First-principles data

rhombohedral Na2Sr3YCuZn4Si5 (space group R3m)
functional: r2SCAN+rVV10
volume per atom: 22 Å^3/atom